First-principles data

Ba2 O3 Zn1 (space group C2/c) | r2SCAN meta-GGA | bulk modulus B_0 83 GPa
CdAl2Te4 (space group Pc) | a search for surface states (r2SCAN+rVV10) | theoretical extent of unoccupied surface states into the band gap 0.12 eV | theoretical band gap narrowing due to occupied surface states 0.36 eV | theoretical energy range of the band gap covered by surface states 0.48 eV
Ni3 Pt2 Rh1 (space group C2/m) | r2SCAN meta-GGA | bulk modulus B_0 225 GPa
Zn10GaTi12N24 (space group P1) | r2SCAN meta-GGA | average volume per atom 12 A^3/atom
TaNbSi4 (space group P6422) | r2SCAN meta-GGA | net magnetization 0.0 Bohr magnetons per atom
Bi2 Mg8 O11 (space group P-1) | r2SCAN+U | theoretical density 5.58 g cm⁻³ | E_hull (compound itself excluded from the hull) 37 meV/atom
Hf6C2N5 (space group R-3m), (0001) surface | r2SCAN meta-GGA (remark: on (0001), O next to Hf, H to Hf and N) | energy barrier for dissociating gaseous H2O on the surface (r²SCAN) 0.02 eV | dissociation barrier of adsorbed H2O (r2SCAN) 0.46 eV | DFT-r2SCAN transition-state energy for bond cleavage in H2O 0.02 eV
Cu3O4 (space group C2/m) | r2SCAN meta-GGA | bulk modulus B_0 120 GPa
C1 N3 Zr4 (space group Pm-3m), dilute Cu dopant | r2SCAN meta-GGA | solution energy of Cu relative to its pure element 1.74 eV | solution energy of Cu at the solubility limit 1.86 eV | relaxation volume of the Cu solute 8.9 Å^3 | heat of solution at saturation minus that from the element 0.11 eV
Ba1 Hf1 Te3 (space group Pnma) | r2SCAN meta-GGA | theoretical VBM–CBM gap 0.1 eV
C1 Fe2 Lu1 Si1 (space group Cmcm), compare: elements | GGA-PBEsol | volume V from the PBE functional revised for solids (PBEsol) 12.29 A^3/atom | energy of formation ΔE_f (GGA-PBEsol) -0.607 eV/atom | maximum atomic moment m_max at the PBEsol level 0.00 Bohr magnetons
Cs4Rb2C32Te9 (space group Pmm2) | r2SCAN+rVV10 | theoretical density 3.75 g cm⁻³ | E_hull (compound itself excluded from the hull) 54 meV/atom | cohesive energy E_c 6.07 eV/atom | DOS at the Fermi level 0.13 per eV per atom
Co2 Li3 Mn3 O8 (space group Fmm2) | r2SCAN+U | net magnetization 0.5 Bohr magnetons per atom
Ge2 Pb1 Pt3 (space group Cmcm) | r2SCAN meta-GGA | net magnetization 0.0 Bohr magnetons per atom
CsAgBr2 (space group Cmcm) | HSE06 hybrid DFT | theoretical E_g^dir 3.79 eV | theoretical band-gap energy (incl. SOC) 3.29 eV
hR24-WB3 | r2SCAN meta-GGA | net magnetization 0.0 Bohr magnetons per atom
S35 Ta1 Tc1 W17 (space group Cm) | r2SCAN+rVV10 | highest magnetic moment on any atom 2.97 Bohr magnetons | magnetization 0.00 T | E(lowest non-FM order) − E(FM) -5 meV per magnetic atom
Fe1 Pd2 (space group I4/mmm) | r2SCAN meta-GGA | shear modulus G 63 GPa | Young's modulus E 169 GPa
Al2 Ca1 Mg1 N6 Si2 (space group Pc) | TASK | theoretical energy difference ΔE_g between the smallest direct and fundamental band gaps in TASK 0.08 eV
Ce1 N2 Pm1 (space group Fd-3m) | r2SCAN meta-GGA | theoretical density 7.94 g cm⁻³ | E_hull (compound itself excluded from the hull) -3 meV/atom | DOS at the Fermi level 0.59 per eV per atom
Ca1 Fe1 Mo1 O24 P6 Sb2 (space group R3), carriers: both | HSE06 with spin-orbit coupling where it matters, averaged at 300 K, over all directions (remark: without spin-orbit coupling) | HSE06 mean hole effective mass m_h* 32.16 m_e
Cu1 In1 La2 Se5 (space group Cmc2_1) | r2SCAN+rVV10 | net magnetization 0.0 Bohr magnetons per atom
Ca2 Ni1 Si3 (space group Fmmm) | r2SCAN meta-GGA | enthalpy of formation -0.6 eV/atom
F6 Ni1 Zn1 (space group R-3) | r2SCAN+rVV10 | average volume per atom 11 A^3/atom